Within CCSD(T)//ωB97X-D3(BJ), the gas-phase dissociative ionization e⁻ + SiPhCl3 → SiCl3 + Ph⁺ + 2 e⁻ (remark: not checked against measurements) is found to have a thermochemical onset at 0 K of 12.69 eV.